PBE+U gives monoclinic Eu2ZnO3 (C2/c, monoclinic) a formation energy per atom of -2.62 eV/atom.

SevenNet-l3i5 (machine-learned potential) predicts that LiTaO3 (R-3c) (-0.75% uniaxial strain along [1-100]) has an E(ε) − E(0) of 0.418 meV/atom and a uniaxial stress (tension positive) of -1.624 GPa.

PBE predicts that orthorhombic TiVO4 (Cmmm, orthorhombic) (+1.5% equibiaxial strain in (100), other strain components zero) has an average nearest-neighbor distance of 1.953 Å, a smallest first-neighbour distance of oxygen of 1.950 Å and a longest O–neighbour distance in the first coordination sphere of 2.062 Å.

PBEsol gives monoclinic SnGe2O6 (C2, monoclinic) (+1% biaxial strain parallel to (010)) a cell volume per atom of 14.9 A^3/atom.

r²SCAN gives HgZnSTe (R3m) (at 4 GPa) a minimum optical phonon frequency ω_min at the Γ point (imaginary modes negative) of 27.17 cm-1.

Experimentally, unstrained InGaZnO4 (R-3m) has a band gap of 3.5 eV (single crystal). HSE03 gives rhombohedral InGaZnO4 (R3m, rhombohedral) (-1.5% biaxial strain parallel to (0001)) a calculated band-gap energy of 2.57 eV.

PBEsol gives tetragonal GdCo2Ge2 (I4/mmm, tetragonal) (remark: doubtful) a spin polarisation in the vicinity of the Fermi level of 7.34 %.

PW91 gives CsCl-type CaCd an average DOS within approximately ±0.2 eV of the Fermi level of 0.672 states/eV per atom.

SevenNet-l3i5+D3(BJ) (machine-learned potential) predicts that monoclinic Cs3BrI2 (C2/m, monoclinic) (+3% biaxial strain parallel to (010)) has a cell volume per atom of 46.6 A^3/atom.

HSE06@PBE predicts that trigonal Be3CS (P3m1, trigonal) (-3.6% equibiaxial strain in (0001), other strain components zero) has a calculated band-gap energy of 1.97 eV.

PBEsol predicts that rhombohedral CdPbSTe (R3m, rhombohedral) has a cell volume per atom of 26.2 A^3/atom.

r²SCAN predicts that cubic BaSrMgReO6 (F-43m, cubic) (uniaxial strain ε = +1.5% along [001]) has a net magnetization of 0.10 μB per atom.

PBE+D3(BJ) predicts that orthorhombic AlBNSb (Pmm2, orthorhombic) has a longest B–neighbour distance in the first coordination sphere of 1.523 Å.

EAM (force field) gives rhombohedral Ti3TaCo8 (R3m, rhombohedral) a C44 of 63.00 GPa, a νH of 0.321, a longitudinal wave speed cL in a polycrystal of 5.567 km/s, a S-wave velocity of the polycrystalline material of 2.858 km/s and a θD from elastic constants of 404.7 K.

r²SCAN predicts that a 2D slab of PTeAsSe2 (remark: doubtful) has a VBM depth below vacuum of 4.76 eV.

LDA gives trigonal PdGa2Si2 (P-3m1, trigonal) (lattice parameters set to PdAl2Si2 values) an average DOS within approximately ±0.2 eV of the Fermi level of 0.279 states/eV per atom.

PBEsol gives trigonal ordered Sc0.5In0.5N (P3m1, trigonal) a CBM effective mass of 0.20 m0.

r²SCAN predicts that orthorhombic CSiO4 (Cmmm, orthorhombic) has a calculated band-gap energy of 2.19 eV.

PBE predicts that SnZnTe2 (P4/mmm) has a minimum optical phonon frequency ω_min at the Γ point (imaginary modes negative) of -63.86 cm-1.

SevenNet-0 (machine-learned potential) predicts that trigonal Cu2InAlO4 (P-3m1, trigonal) has a C44 of 17.09 GPa.

SevenNet-0 (machine-learned potential) predicts that TaNbVN3 (P3m1) (+2.4% biaxial strain in the (0001) plane) has a cell volume per atom of 10.9 A^3/atom.

PBE predicts that hexagonal RbCa4AsO3 (P-6m2, hexagonal) (uniaxial strain ε = -0.8% along [0001]) has a calculated Eg^dir of 1.722 eV.

PET-OMAD-S (machine-learned potential) gives orthorhombic InSbPAs (Pmm2, orthorhombic) (lattice parameters set to InGaPAs values) a minimum optical phonon frequency ω_min at the Γ point (imaginary modes negative) of -63.54 cm-1.

r²SCAN predicts that orthorhombic HgZn3Se2Te2 (Pmm2, orthorhombic) (+1% biaxial strain parallel to (001)) has a longest Hg–neighbour distance in the first coordination sphere of 2.800 Å and a strain perpendicular to the (001) plane of -1.215 %.

PET-OMat-S (machine-learned potential) gives InB3N4 (P-6m2) a minimum optical phonon frequency ω_min at the Γ point (imaginary modes negative) of -583.8 cm-1.

PBEsol predicts that MnS (Cmc21) (-0.75% uniaxial strain along [100]) (remark: doubtful) has a CBM effective mass of 1.20 m0.

PBEsol predicts that tetragonal ScTaO4 (P-4m2, tetragonal) (at 1.5 GPa) has a relative volume variation of -0.751 %.

optB88-vdW gives cubic Li3NbS4 (P-43m, cubic) (+1.5% biaxial strain parallel to (001)) a calculated band-gap energy of 2.72 eV.

PBE predicts that Zn2CdSe3 (Cmc21) has a formation energy per atom of -0.67 eV/atom.

PBE predicts that trigonal ordered Sc0.25Al0.75N (P3m1, trigonal) has a cell volume per atom of 11.6 A^3/atom.

MACE-MPA-0 (machine-learned potential) predicts that tetragonal AlTaO4 (I41md, tetragonal) has a formation energy per atom of -3.07 eV/atom.

MACE-MPA-0 (machine-learned potential) predicts that tetragonal Mg2Sn3O5 (I-4m2, tetragonal) has a formation energy per atom of -1.74 eV/atom.